Simulation summary

Formula; Symmetry; Case; Functional; Result
Cs2NaLiGe2F12; C2; -; PBEsol; electron effective mass 0.66 m_e
Zr4CrZn3; P4/mmm; -; PBEsol; V/N 17.5 A^3/atom
Ba2CaRuFe2O9; P-3m1; -; r2SCAN; calculated VBM–CBM gap 0.00 eV
Ca3RhIn3Ge2(10-10) slab; P-62m; 19.0 Å thick layer; r2SCAN+D3(BJ); electronic density of states near the Fermi level (within about 0.2 eV) 0.621 states/eV per atom